* Li$_{5}$GaGe$_{2}$O$_{8}$ in P2$_{1}$, monoclinic: an optimally tuned hybrid with spin-orbit coupling calculated E$_{g}$ 6.68 eV
* MgPt$_{2}$Ga$_{2}$ in P$\bar{3}$m1, trigonal: HSE06 calculated E$_{g}$ 0.00 eV